DFT results

| Compound | Symmetry | Method | Energy of formation [eV/atom] |
|---|---|---|---|
| BaSn | Pm-3m | DFT-r2SCAN | -0.6 |
| La2CuFeO6 | P21/c | DFT-HSE06 | -2.4 |
| Ag4P3 | P6/mmm, no. 191 | r2SCAN+rVV10 | 0.2 |
| Ni3Te4 | C2/m | r2SCAN+rVV10 | -0.2 |